1. monoclinic zirconium dioxide, Ge–O complex (Ge(Zr)–O(i)), charge +1, spin 1/2, about C1 symmetry, nucleus: Zr with 8 O at 2.07 to 2.83 Å, 2.21 Å from the atom with the most spin: PBEsol on HSE06 geometries (remark: the isotropic part lacks core polarization) axial hyperfine parameter b of ⁹¹Zr (defined by A∥ = a + 2b) -1.30 MHz
2. HZO [Pc], Ga–Ti complex (Ga(Hf)–Ti(Hf)), polar orthorhombic phase, Hf and Zr in alternate (001) planes, charge 0, spin 1/2, about C1 symmetry, nucleus: Zr with 7 O at 2.03 to 2.29 Å, 3.53 Å from the atom with the most spin: r2SCAN on HSE06 geometries (remark: hardly checked against measurements for such a metal; a lower, rearranged state exists; the isotropic part lacks core polarization; in a test radical the isotropic part was over 25% off the all-electron value) axial hyperfine parameter b of ⁹¹Zr (defined by A∥ = a + 2b) -0.50 MHz